First-principles data

Task: estimate the DFT-r2SCAN result for orthorhombic ZrTiAuN (space group Cmcm, no. 63).
Answer: N(EF) 0.31 per eV per atom

Task: estimate the DFT-r2SCAN result for tetragonal Pt5CdGe (space group P4/mmm, no. 123).
Answer: N(EF) 0.62 per eV per atom